First-principles data

elementary step H<sub>2</sub>O* → OH* + H* on Mo(321) precovered with 2.4 cyclopentadienyl groups per nm², supercell area of 1.67 nm²
functional: harmonic transition-state theory on rev-vdW-DF2
remark: this method missed its lab check on clean surfaces' barriers; the layer rearranges into a lower form than its reference; the layer has a lower arrangement that the search missed
log10 of the backward rate constant in site⁻¹ s⁻¹ at 300 °C and unit coverages: -3.9

reaction H2O2* → 2 OH* on Rh(111) precovered with 1.3 hfac per nm², 1.57 nm² cell, hfac: hexafluoroacetylacetonate
functional: harmonic transition-state theory on rev-vdW-DF2
remark: this method missed its lab check on clean surfaces' barriers; the saddle is mainly another motion than the bond's breaking
log10 of the backward rate constant in site⁻¹ s⁻¹ at 300 °C and unit coverages: -11.4

reaction Ir(EtCp)(cod)* → Ir(cyclo[CH2CH2CHCHCH2CHCHCH])(EtCp)* + H* on Ir(100), cod: 1,5-cyclooctadiene
functional: harmonic transition-state theory on RPBE//rev-vdW-DF2
remark: an adsorbate's ring lies on the surface, and has nearly left its metal
log10 of the backward rate constant in site⁻¹ s⁻¹ at 300 °C and unit coverages: -6.3

H transfer to the surface (SiH<sub>2</sub>I<sub>2</sub>* → SiHI<sub>2</sub>* + H*) on the Si-terminated (112) slab of tetragonal MoSi<sub>2</sub> with a preadsorbed Br layer of 6.5 atoms nm⁻², supercell area of 1.24 nm²
functional: harmonic transition-state theory on RPBE//rev-vdW-DF2
remark: the surface itself rearranges; the layer rearranges into a higher form than its reference, and a lower one may exist; the layer has a lower arrangement that the search missed
log10 of the backward rate constant in site⁻¹ s⁻¹ at 300 °C and unit coverages: 0.6